We ran PET-OMat-S (machine-learned potential) on FeIrP (Amm2) ((001) plane strained biaxially by -3%, remaining dimensions unchanged) and found that its strain energy Es is 35.97 meV per atom and its average in-plane stress (tensile positive) is -16.71 GPa.
When Re2MoO9 (P4/mmm) ((110) plane strained biaxially by +1.5%) is calculated with LDA, the atomic volume is 13.5 Å³ per atom.
We ran PBEsol on NaBiS2 (Cccm) and found that its heat of formation is -0.77 eV per atom.
When BaCaTiO4 (I4mm) (on the lattice of BaSrTiO4) is calculated with PBEsol (remark: without LO-TO splitting), the highest Γ-point phonon frequency is 571 cm-1.
We ran LDA+SOC on Hf4C3N (R-3m) and found that its density of electronic states g(E) within roughly 0.2 eV on either side of the Fermi level is 0.154 states/eV per atom.
When CoPdGe (P-62m) is calculated with PBE, the heat of formation is -0.25 eV per atom.
We ran MACE-MPA-0 (machine-learned potential) on ZrZn2Ga (P4/mmm) and found that its compression modulus is 117 GPa.
When SrZnAsI (Pmm2) is calculated with PBEsol, the atomic volume is 37.1 Å³ per atom.